Calculated properties

| formula | space group | theory | result |
|---|---|---|---|
| monoclinic Gd$_2$MoO$_6$ | - | r2SCAN+U | mean free path at which the normalized cumulative κ$_{ph}$ reaches 0.5 at 300 K in r²SCAN+U BTE calculations 26.2 nm; Γ$_{4ph}$/Γ$_{total}$ of heat-carrying phonons at 300 K (r2SCAN+U, BTE) 5.0 % |
| MgCoTiAs3O12 | #161 | r2SCAN+U | mean free path at which the normalized cumulative κ$_{ph}$ reaches 0.5 at 300 K in r²SCAN+U BTE calculations 31.6 nm; Γ$_{4ph}$/Γ$_{total}$ of heat-carrying phonons at 300 K (r2SCAN+U, BTE) 16.8 % |
| CaNi2F6 | P-31m | r2SCAN+U | mean free path at which the normalized cumulative κ$_{ph}$ reaches 0.5 at 300 K in r²SCAN+U BTE calculations 19.6 nm; Γ$_{4ph}$/Γ$_{total}$ of heat-carrying phonons at 300 K (r2SCAN+U, BTE) 7.8 % |
| FeTi2O2(PO4)2 | P21/c | r2SCAN+U | mean free path at which the normalized cumulative κ$_{ph}$ reaches 0.5 at 300 K in r²SCAN+U BTE calculations 14.4 nm; Γ$_{4ph}$/Γ$_{total}$ of heat-carrying phonons at 300 K (r2SCAN+U, BTE) 9.0 %; κ$_L$/κ$_L$,bulk for 50 nm grains at 300 K (r2SCAN+U) 73.7 % |
| BiNi2BP2O10 | P21/m | r2SCAN+U | mean free path at which the normalized cumulative κ$_{ph}$ reaches 0.5 at 300 K in r²SCAN+U BTE calculations 33.2 nm; Γ$_{4ph}$/Γ$_{total}$ of heat-carrying phonons at 300 K (r2SCAN+U, BTE) 7.7 % |
| NiCeTeO6 | P42nm, tetragonal | r2SCAN+U | mean free path at which the normalized cumulative κ$_{ph}$ reaches 0.5 at 300 K in r²SCAN+U BTE calculations 12.2 nm; Γ$_{4ph}$/Γ$_{total}$ of heat-carrying phonons at 300 K (r2SCAN+U, BTE) 5.4 % |
| Ni2GeO4 | Fd-3m | r2SCAN+U | mean free path at which the normalized cumulative κ$_{ph}$ reaches 0.5 at 300 K in r²SCAN+U BTE calculations 183.3 nm; Γ$_{4ph}$/Γ$_{total}$ of heat-carrying phonons at 300 K (r2SCAN+U, BTE) 2.9 % |
| orthorhombic CuNb$_2$O$_6$ | - | r2SCAN+U | mean free path at which the normalized cumulative κ$_{ph}$ reaches 0.5 at 300 K in r²SCAN+U BTE calculations 19.6 nm; Γ$_{4ph}$/Γ$_{total}$ of heat-carrying phonons at 300 K (r2SCAN+U, BTE) 6.9 % |